Calculations on VRu2Zn (P4/mmm, tetragonal) with PBEsol yield a density of states within about 0.2 eV of the Fermi level of 0.686 states/eV per atom and a mean Fermi velocity of 3.504 10⁵ m/s.